Computed values

tetragonal BaLa5Sb2Te4 in P4/mmm, no. 123
functional: r2SCAN+rVV10
average volume per atom: 35.3 Å³ per atom

orthorhombic Mo7Tc2Pb in Cmcm, no. 63
functional: DFT-PBEsol
ΔH_f: 0.07 eV atom⁻¹

Pd4Hg3Cd in I4/mmm, (001) surface
functional: DFT-r2SCAN
surface energy γ: 1.11 J m-2

rhombohedral NaGeP in R3m, no. 160
functional: HSE06+D3
calculated direct band gap: 2.24 eV
calculated electronic band gap E_g with SOC included: 1.00 eV
theoretical density: 3.40 g/cm^3
energy above the convex hull of competing phases: 27 meV/atom